Simulation summary

With r2SCAN, we obtain for barium copper oxide (BaCu2O4) (space group I41/a) a magnetic moment of 0.00 Bohr magnetons per atom.
Calculations on scandium ruthenium boride (ScRuB4) (space group Cmmm) with r2SCAN yield a magnetic moment of 0.00 Bohr magnetons per atom.
With r²SCAN+rVV10, we obtain for rock-salt SnTe (space group Fm-3m) a magnetic moment of 0.00 Bohr magnetons per atom.
Calculations on CdSb2Br2 (space group P-3m1) with rev-vdW-DF2 yield a magnetic moment of 0.00 Bohr magnetons per atom.